DFT-HSE06 run on Hg4Se3S (P-43m) (remark: doubtful: it includes the strain energy of another functional's geometry) finished: mixing enthalpy with respect to F-43m HgS and F-43m HgSe = 4.775 meV atom⁻¹